Task: estimate the r²SCAN result for ThCo3B (space group R-3m, #166).
Answer: calculated electronic band gap 0.0 eV

Task: estimate the HSE result for NaAlGeO4 (space group I-4, #82).
Answer: calculated electronic band gap 6.0 eV

Task: estimate the r²SCAN result for SrPmAlO4 (space group I4mm, #107) (remark: 4f levels left out).
Answer: calculated electronic band gap 3.9 eV

Task: estimate the r²SCAN result for Li12AcHg (space group Fm-3c, #226).
Answer: calculated electronic band gap 0.0 eV

Task: estimate the DD-r2SCANH with spin-orbit coupling result for BaPbBr2F2 (space group P4mm, #99).
Answer: calculated electronic band gap 4.8 eV

Q: What does HSE give for Ca2OF2 (space group P-3m1, #164)?
A: The calculated electronic band gap is 6.7 eV.

Task: estimate the r2SCAN+rVV10 result for CsNiCrI6 (space group F-43m, #216).
Answer: calculated electronic band gap 0.0 eV

Q: What does DD-RSH-CAM with spin-orbit coupling give for LiCd2Br2Cl3 (space group P3m1)?
A: The calculated electronic band gap is 5.8 eV.